PBEsol ΔSCF on r²SCAN+rVV10 geometries predicts that an F atom (in CHF2; bonded to C) of reacted CF2 (turned into CHF2 (with H from the slab, on Hf and O)) on amorphous HfO2 with 6.7 OH per nm² (coverage 0.84 per nm²) (remark: its lab check passed, but had no case like this; one small patch, and a learned potential made the glass; other products may be lower) has a F 1s BE (vs. E_vac of the adsorbate-free surface, one-point calibration to experiment) of 691.41 eV.